Simulation summary

| Compound | System | Theory | Remark | ²⁹Si a_iso [MHz] | A_dip(²⁹Si) (A∥ = A_iso + 2A_dip) [MHz] |
|---|---|---|---|---|---|
| silicon (Si) | C(Si)–H(i) center, charge 0, spin 1/2, about C3v symmetry, nucleus: Si with 4 Si at 2.34 to 2.36 Å, 3.55 Å from the atom with the most spin, mean of 3 alike | DD-PBE0 on HSE06 geometries | the isotropic part lacks core polarization | -32.8 | -2.95 |